Computed values

Crystal	Case	Method	Lowest optical-branch frequency at the BZ center (negative for an imaginary mode) [1/cm]
4H-Ge	+1.5% shear strain between [0001] and [11-20]	Tersoff (force field)	75.05